{"compound": "rearranged form of bare β-Si3N4(0001)", "system": "one impact of a neutral 25 eV Ar atom, incident along the normal, aimed at a point 0.1 Å from the highest atom, which is N, on a line that passes 0.10 Å from N at the top and 1.47 Å from Si 0.6 Å below the top, slab at 0 K, at the moment of the greatest force on the projectile", "method": "RPBE on r²SCAN geometries", "remark": "not checked against measurements; one trajectory, not a mean", "potential energy relative to the slab at rest and the projectile at infinity [eV]": 10.05}
{"compound": "bare Ge(100), with buckled dimers (p(2×2))", "system": "one impact of a neutral 15 eV Ar atom, incident along the normal, on a line that passes 1.00 Å from Ge 1.6 Å below the top and 1.57 Å from Ge 3.0 Å below the top, slab at 0 K, at the moment of the greatest force on the projectile", "method": "PBEsol on r²SCAN geometries", "remark": "not checked against measurements; one trajectory, not a mean", "potential energy relative to the slab at rest and the projectile at infinity [eV]": 6.70}
{"compound": "α-quartz SiO2(0001) (9.7 geminal silanols per nm²) with 6.3 OH per nm² replaced by F", "system": "one impact of a neutral 25 eV Ar atom, incident along the normal, aimed at a point 0.1 Å from the highest Si atom, on a line that passes 1.10 Å from F 0.1 Å above the top and 1.50 Å from O 0.4 Å below the top, slab at 0 K, at the moment of the greatest force on the projectile", "method": "PBEsol on r²SCAN geometries", "remark": "not checked against measurements; one trajectory, not a mean", "potential energy relative to the slab at rest and the projectile at infinity [eV]": 8.45}
{"compound": "clean (100) surface of silicon with buckled dimers in a p(2×2) arrangement", "system": "one impact of a neutral 75 eV Ar atom, incident along the surface normal, impact point 0.1 Å from the centre of the widest gap among the topmost atoms, path 2.00 Å from Si at 1.4 Å below the top and 0.10 Å from Si at 2.7 Å below the top, substrate at 0 K, snapshot at maximum force on the projectile", "method": "RPBE on r²SCAN geometries", "remark": "not checked against measurements; one trajectory, not a mean", "potential energy relative to the slab at rest and the projectile at infinity [eV]": 34.60}
{"compound": "fluorinated monoclinic HfO2(-111), with 18.3 F per nm², after adding 6.1 HF per nm²", "system": "one impact of a neutral 50 eV Ar atom, normal incidence, aimed 0.1 Å from the highest Hf atom, on a line passing 1.11 Å from F 1.6 Å above the top and 1.72 Å from F 1.2 Å above the top, slab at 0 K, at the moment of greatest force on the projectile", "method": "PBEsol on r²SCAN geometries", "remark": "not checked against measurements; one trajectory, not a mean", "potential energy relative to the slab at rest and the projectile at infinity [eV]": 24.58}
{"compound": "(100) face of MgO with no adsorbed species", "system": "one impact of a neutral 25 eV Ar atom, incident along the normal, aimed at a point 0.1 Å from the middle of the widest gap between the top atoms, on a line that passes 1.40 Å from O at the top and 1.45 Å from Mg at the top, slab at 0 K, at the moment of the greatest force on the projectile", "method": "DFT-r2SCAN", "remark": "not checked against measurements; one trajectory, not a mean", "potential energy relative to the slab at rest and the projectile at infinity [eV]": 11.63}
{"compound": "bare Cu(111) surface", "system": "one impact of a neutral 25 eV Xe atom, normal incidence, impact line 0.71 Å from one top Cu atom and 1.90 Å from another top Cu atom, slab at 0 K, at peak force on the projectile", "method": "RPBE on r²SCAN geometries", "remark": "not checked against measurements; one trajectory, not a mean", "potential energy relative to the slab at rest and the projectile at infinity [eV]": 10.29}
{"compound": "bare Mo(110) surface", "system": "one impact of a neutral 5 eV F atom, normal incidence, impact line 0.87 Å from a top Mo atom and 0.84 Å from another Mo atom 2.1 Å below the top, slab at 0 K, at peak force on the projectile", "method": "r²SCAN+rVV10 on r²SCAN geometries", "remark": "not checked against measurements; one trajectory, not a mean", "potential energy relative to the slab at rest and the projectile at infinity [eV]": 1.60}
{"compound": "chlorine-terminated Si0.5Ge0.5 (100) in the 2×1 reconstruction with singly capped dimer atoms", "system": "one impact of a neutral 35 eV Ar atom, incident along the surface normal, impact point 0.1 Å from the centre of the widest gap among the topmost atoms, path 1.85 Å from Ge at 1.2 Å below the top and 0.23 Å from Ge at 2.5 Å below the top, substrate at 0 K, snapshot at maximum force on the projectile", "method": "PBEsol on r²SCAN geometries", "remark": "not checked against measurements; one trajectory, not a mean", "potential energy relative to the slab at rest and the projectile at infinity [eV]": 23.04}
{"compound": "bare Pt(111) surface", "system": "one impact of a neutral 4 eV Xe atom, polar angle of incidence 45°, impact parameters of 1.61 Å and 0.84 Å with respect to two first-layer Pt atoms, surface temperature 0 K, evaluated when the force on the projectile peaks", "method": "DFT-r2SCAN", "remark": "not checked against measurements; one trajectory, not a mean", "potential energy relative to the slab at rest and the projectile at infinity [eV]": 1.36}
{"compound": "bare amorphous Al2O3", "system": "one impact of a neutral 25 eV Ar atom, normal incidence, impact line 0.79 Å from an O atom 0.6 Å below the top and 0.88 Å from an Al atom 1.2 Å below the top, slab at 0 K, at peak force on the projectile", "method": "RPBE on r²SCAN geometries", "remark": "not checked against measurements; one trajectory, not a mean; a learned potential made the glass", "potential energy relative to the slab at rest and the projectile at infinity [eV]": 14.43}
{"compound": "bare Ru(0001) surface", "system": "one impact of a neutral 25 eV F atom, normal incidence, impact line 0.77 Å from a top Ru atom and 1.30 Å from another Ru atom 2.0 Å below the top, slab at 0 K, at peak force on the projectile", "method": "RPBE on r²SCAN geometries", "remark": "not checked against measurements; one trajectory, not a mean", "potential energy relative to the slab at rest and the projectile at infinity [eV]": 14.62}
{"compound": "freestanding monolayer h-BN", "system": "one impact of a neutral 25 eV Ne atom, incident along the normal, aimed at a point 0.1 Å from the highest B atom, on a line that passes 0.10 Å from B at the top and 1.38 Å from N at the top, slab at 0 K, at the moment of the greatest force on the projectile", "method": "RPBE on r²SCAN geometries", "remark": "not checked against measurements; one trajectory, not a mean", "potential energy relative to the slab at rest and the projectile at infinity [eV]": 15.87}
{"compound": "bare W(110) surface", "system": "one impact of a neutral 50 eV Ar atom, polar angle of incidence 55°, impact parameters of 1.28 Å and 1.59 Å with respect to two first-layer W atoms, surface temperature 0 K, evaluated when the force on the projectile peaks", "method": "RPBE on r²SCAN geometries", "remark": "not checked against measurements; one trajectory, not a mean", "potential energy relative to the slab at rest and the projectile at infinity [eV]": 14.44}
{"compound": "monolayer of WSe2", "system": "one impact of a neutral 50 eV Ar atom, incident along the normal, on a line that passes 1.12 Å from Se at the top and 1.16 Å from W 1.7 Å below the top, slab at 0 K, at the moment of the greatest force on the projectile", "method": "PBEsol on r²SCAN geometries", "remark": "not checked against measurements; one trajectory, not a mean", "potential energy relative to the slab at rest and the projectile at infinity [eV]": 18.98}